Relaxed structures from a DFT study of the aqueous equilibrium [VO(H2O)5]²⁺ + SO4²⁻ ⇌ [VO(SO4)(H2O)4] + H2O; ligand, in any protonation state: sulfate

They can include metastable forms and fragments. Learned potentials proposed many of the starting structures.

A dissolved species (8 H, 9 O, 1 S and 1 V atoms, doublet), relaxed in B3LYP-D4 in a continuum of water:
19
pbc="F F F"
V -0.711 0.091 0.587
O 1.121 -0.077 1.254
S 2.482 0.423 0.722
O 2.319 1.867 0.423
O 2.755 -0.338 -0.514
O 3.472 0.183 1.761
O -0.92 -1.969 0.902
O 0.207 -0.748 -1.296
O -1.56 0.497 1.86
O -0.222 1.935 -0.132
O -2.318 0.096 -0.751
H -0.457 2.126 -1.056
H -1.815 -2.278 1.123
H -0.043 -0.342 -2.14
H -2.458 -0.715 -1.27
H -3.181 0.321 -0.364
H 0.761 2.112 -0.019
H 1.194 -0.68 -1.232
H -0.628 -2.503 0.143

A dissolved species (6 H, 8 O, 1 S and 1 V atoms, doublet), relaxed in B3LYP-D4 in a continuum of water:
16
pbc="F F F"
V 0.189 -0.224 -0.728
O 1.744 0.759 0.071
S 1.132 2.166 -0.072
O -0.223 1.726 -0.665
O 0.95 2.785 1.224
O 1.878 2.964 -1.022
O 0.641 -0.527 -2.215
O -1.808 -0.732 -0.885
O -0.468 -0.298 1.503
O 0.741 -2.113 -0.028
H -2.45 -0.003 -0.83
H -2.144 -1.439 -0.307
H 0.152 0.082 2.147
H -1.325 0.113 1.696
H 0.715 -2.849 -0.662
H 0.275 -2.411 0.772

A dissolved species (4 H, 7 O, 1 S and 1 V atoms, doublet), relaxed in B3LYP-D4 in a continuum of water:
13
pbc="F F F"
V -0.688 0.15 0.042
O 2.32 -0.226 -2.013
S 0.913 0.095 -2.062
O 0.071 -1.007 -1.375
O 0.569 1.218 -1.054
O 0.397 0.4 -3.376
O -2.176 0.534 -0.31
O -0.75 -1.468 1.256
O -0.135 1.248 1.65
H -0.444 -2.332 0.931
H -0.564 -1.426 2.21
H 0.543 1.939 1.556
H -0.056 0.873 2.545

A dissolved species (8 H, 9 O, 1 S and 1 V atoms, doublet), relaxed in B3LYP-D4 in a continuum of water:
19
pbc="F F F"
V -0.804 0.422 -0.147
O -0.736 -1.412 0.533
S 0.224 -2.135 1.502
O -0.354 -3.438 1.794
O 0.332 -1.283 2.712
O 1.526 -2.23 0.811
O -0.038 1.059 1.633
O 1.32 -0.037 -0.752
O -2.318 0.854 0.027
O -1.09 -0.399 -2.051
O -0.155 2.234 -0.966
H 0.19 0.279 2.224
H 0.737 1.644 1.596
H 1.623 -0.842 -0.26
H 1.99 0.647 -0.599
H -1.619 0.132 -2.671
H -0.262 -0.614 -2.515
H 0.271 2.195 -1.84
H -0.837 2.924 -1.029

A dissolved species with 12 outer waters (32 H, 21 O, 1 S and 1 V atoms, doublet), relaxed in B3LYP-D4 in a continuum of water:
55
pbc="F F F"
V -0.809 -0.093 0.261
O -0.772 -2 0.873
S -0.08 -2.611 2.104
O -0.51 -4.005 2.192
O -0.464 -1.819 3.282
O 1.384 -2.512 1.859
O 0.116 0.528 2.039
O 1.242 -0.678 -0.321
O -2.23 0.429 0.739
O -1.46 -0.788 -1.547
O -0.186 1.625 -0.692
H -0.173 -0.094 2.75
H 1.116 0.482 2.076
H 1.561 -1.378 0.278
H 1.968 -0.006 -0.388
H -2.12 -0.16 -1.968
H -0.774 -0.999 -2.233
H 0.31 1.452 -1.545
H -0.951 2.234 -0.924
O -0.376 3.261 2.566
H -0.328 2.283 2.512
H 0.354 3.53 1.97
O 0.318 -3.589 -1.507
H 1.162 -3.841 -1.063
H -0.168 -3.092 -0.822
O 1.657 3.298 0.549
H 0.958 2.766 0.102
H 1.73 4.11 0.026
O 0.484 -1.56 -3.269
H 0.168 -1.863 -4.134
H 0.55 -2.373 -2.697
O -2.754 3.831 1.347
H -1.891 3.666 1.81
H -2.967 4.76 1.522
O 3.137 1.216 -0.75
H 2.81 1.993 -0.249
H 2.712 1.306 -1.628
O 2.706 0.019 2.383
H 3.235 0.214 1.593
H 2.495 -0.934 2.312
O -3.244 0.934 -2.474
H -3.225 1.088 -3.431
H -2.973 1.789 -2.065
O 2.574 -4.187 -0.004
H 3.384 -3.749 -0.307
H 2.236 -3.62 0.725
O 1.264 1.078 -2.869
H 1.058 0.138 -3.083
H 1.099 1.579 -3.682
O -2.251 3.176 -1.195
H -2.499 3.484 -0.277
H -2.057 3.975 -1.707
O -3.005 -4.606 3.313
H -3.382 -5.294 2.746
H -2.138 -4.397 2.903
